Computed values

Crystal & Symmetry & Functional & Bulk modulus [GPa] & experiment \\
\hline
I & Immm & r2SCAN+rVV10 & 21 & I2 (Cmce): bulk modulus 13.6 GPa (isothermal, pressure derivative assumed 5.2, diamond-anvil XRD) \\
intermetallic La$_2$RuIr$_3$ & P6$_3$/mmc & r2SCAN meta-GGA & 177 & - \\
CaNiCuP2 & I-4m2 & r2SCAN meta-GGA & 116 & - \\
Mn$_3$In$_2$Sb$_3$O$_{14}$ & C2/m & r2SCAN+U & 176 & - \\